Simulation summary

| crystal | space group | system | theory | calculated energy band gap [eV] |
|---|---|---|---|---|
| Al₂TeSe₂ | P1 | lattice parameters set to Ga₂TeSe₂ values | MGGAC | 3.01 |